First-principles data

Task: estimate the r2SCAN+rVV10 result for CeCl₆F₂ in P1̄.
Answer: electron effective mass m_e* (3° off the b-axis) 14 m_0

Task: estimate the r2SCAN+rVV10 result for K₂CrNpSe₄ in P2/m.
Answer: magnetic moment at the Cr site 3.22 Bohr magnetons and magnetic moment at the Np site 3.58 Bohr magnetons

Q: What does r²SCAN give for Y₃PdPt₂Sn₃ in P6̄2m?
A: The DOS at E_F with SOC is 0.31 per eV per atom.

Q: What does r2SCAN+rVV10 give for KCu₂ICl₂ in P2₁/m?
A: The number of electrons in occupied 3p states per K atom is 6.0, the occupied K 3p band center relative to the valence band maximum is -13.20 eV, the number of electrons in occupied 3d states per Cu atom is 9.8, the occupied Cu 3d band center relative to the valence band maximum is -1.20 eV, the number of electrons in occupied 5p states per I atom is 5.4 and the occupied I 5p band center relative to the valence band maximum is -3.18 eV.

Task: estimate the r²SCAN result for Co₂₅Al₄ in I4̄3m.
Answer: mean Bader basin volume V_Bader of Co 12.0 Å³ and mean Bader basin volume V_Bader of Al 5.9 Å³

Task: estimate the r²SCAN result for the Mössbauer signal from 119Sn nuclei in cubic antiperovskite Ca₃SnN.
Answer: isomeric shift of Sn referred to CaSnO₃ or SnO₂ 1.92 mm/s and Sn quadrupole splitting 0.00 mm/s

Q: What does HSE06 give for U2O2IBr in P4mm?
A: The calculated bandgap energy is 1.90 eV.

Q: What does r²SCAN give for SrY(BO₃)₂ in R3̄?
A: The ω_p is 0.98 eV, the rms band velocity at the Fermi level is 0.92 ×10⁵ m/s, the product of electrical resistivity ρ and carrier mean free path λ is 51.3 ×10⁻¹⁶ Ω m², the ω_p,min is 0.57 eV, the largest principal value of ω_p is 1.13 eV and the product of bulk resistivity and mean free path (ρ_0λ) along the optimal axis is 40.1 ×10⁻¹⁶ Ω m².

Task: estimate the r²SCAN result for La₃Mg₂Pd₄ in C2/m.
Answer: wavelength of the reflectance dip 410 nm and dip reflectivity R_dip 40 %

Q: What does r²SCAN give for RbLi₂P in Pmmn?
A: The shortest Li–P distance is 2.53 Å and the shortest Rb–Li distance is 3.35 Å.

Task: estimate the r2SCAN shifted to the HSE06 gap result for gold trifluoride in R3̄c.
Answer: refractive index for 589 nm light polarised normal to the c axis 6.17 and refractive index at 589 nm for light polarized along c 6.32

Q: What does r²SCAN give for Co₂Pd₂Pt₅ in P1̄?
A: The mean Bader basin volume V_Bader of Co is 10.2 Å³, the mean Bader basin volume V_Bader of Pd is 14.2 Å³ and the mean Bader basin volume V_Bader of Pt is 16.3 Å³.

Task: estimate the r2SCAN+rVV10 shifted to the HSE06 gap result for KEu2I5 in P21/c.
Answer: RI (long-wavelength limit) 1.93, high-frequency relative permittivity 3.71, refractive index at 589 nm 1.97, birefringence in the long-wavelength limit 0.003, birefringence Δn at 589 nm 0.005 and Abbe's number 26

Task: estimate the r²SCAN result for La₅IrGa₂ in Pbam.
Answer: R(450 nm) 47 %, R(550 nm) 56 %, R(633 nm) 57 % and R(650 nm) 57 %

Task: estimate the r²SCAN result for CaY₂Sc in P4/mmm.
Answer: highest spin moment in any atom-centred sphere 0.40 Bohr magnetons

Q: What does r²SCAN give for MgNi in Pm3̄m?
A: The L* value is 79, the CIELAB a* is 1, the CIELAB b* is 13 and the CIELAB chroma C* is 13.

Task: estimate the r²SCAN result for Ca₈CuIn₂ in C2/m.
Answer: C46 4.5 GPa

Task: estimate the r2SCAN+U result for Tl₃Ni₂CoF₉ in P3̄m1.
Answer: shortest Ni–F distance 2.04 Å, shortest Co–F distance 2.07 Å and shortest Tl–F distance 2.90 Å

Task: estimate the r2SCAN+rVV10 result for C₈H₃B₂Br₄MnO₃ in P1̄.
Answer: formation energy per atom -0.40 eV/atom

Task: estimate the r²SCAN result for SmPt₂Ge₂ in P4/nmm.
Answer: D(E_F) 0.49 per eV per atom

Task: estimate the r²SCAN result for La5Ir2Au2 in Cmce.
Answer: La 5d contribution to N(E_F) in states per eV per La atom 1.16, La 4f contribution to N(E_F) in states per eV per La atom 0.12, Ir 5d contribution to N(E_F) in states per eV per Ir atom 0.22 and Au 5d contribution to N(E_F) in states per eV per Au atom 0.083

Q: What does HSE06 give for CaCuO2 in Cmmm?
A: The maximum magnitude of the atomic-sphere moment μ(Cu) is 0.66 Bohr magnetons and the maximum magnitude of the atomic-sphere moment μ(O) is 0.18 Bohr magnetons.
Experiment gives CaCuO2 (P4/mmm) an ordered moment of 0.51 μB (for Cu).

Task: estimate the r²SCAN result for MnNi₄Cu in P2₁/m.
Answer: shortest Ni–Ni distance 2.43 Å, shortest Ni–Cu distance 2.47 Å and shortest Mn–Ni distance 2.50 Å

Q: What does r²SCAN give for NaSmGeO4 in Pnma?
A: The V_zz(Na) is 1.16 ×10²¹ V/m², the Na-site field-gradient asymmetry parameter is 0.30, the magnitude of C_Q(Na) is 2.92 MHz, the max. NQR freq. (Na) is 1.48 MHz, the V_zz(Ge) is -6.21 ×10²¹ V/m² and the Ge-site field-gradient asymmetry parameter is 0.97.

Q: What does r²SCAN give for V₃Sn in Pm3̄n?
A: The K/μ is 1.58, the longitudinal wave velocity is 5.52 km s⁻¹, the shear-wave speed c_s is 3.24 km s⁻¹, the average acoustic velocity is 3.59 km s⁻¹, the Debye temperature θ_D is 425 K and the minimum lattice contribution to the thermal conductivity is 1.1 W/m-K.
In the lab, it shows a Debye temperature of 347 K (A15).

Q: What does r2SCAN+rVV10 give for WSe2 in P63mc?
A: The C11 is 201 GPa, the C12 is 44.1 GPa, the C13 is 13.6 GPa, the C33 is 40.9 GPa and the C44 is 9.1 GPa.

Q: What does r²SCAN give for Zr4Ru3Rh in Pmmm?
A: The Zr 4d contribution to N(E_F) in states per eV per Zr atom is 0.43, the Ru 4d contribution to N(E_F) in states per eV per Ru atom is 0.42 and the Rh 4d contribution to N(E_F) in states per eV per Rh atom is 0.70.

Q: What does r²SCAN give for BaLaPd₈B₂ in P6/mmm?
A: The magnitude of C_Q(La) is 108 MHz, the max. NQR freq. (La) is 23.1 MHz, the V_zz(B) is -0.58 ×10²¹ V/m², the B-site field-gradient asymmetry parameter is 0.00, the magnitude of C_Q(B) is 0.574 MHz and the max. NQR freq. (B) is 0.287 MHz.

Q: What does r2SCAN+rVV10 give for Rb₂CaSe₂ in Ibam?
A: The m_h* along b is 1.1 m_0, the effective hole mass along the crystallographic c axis is 1.3 m_0 and the hole effective mass along the a axis is 8.2 m_0.

Task: estimate the r²SCAN result for Sc₃S₄ in C2/m.
Answer: C44 46.0 GPa, C55 47.7 GPa, C66 37.6 GPa, C15 -0.6 GPa, C25 3.1 GPa and C35 11.8 GPa

Task: estimate the r²SCAN result for YMnCo in Imma.
Answer: magnetic moment 1.31 Bohr magnetons per atom

Task: estimate the r2SCAN+rVV10 result for chalcopyrite silver aluminium telluride.
Answer: valence-band hole effective mass within the ab plane 0.70 m_0 and effective hole mass along the crystallographic c axis 0.42 m_0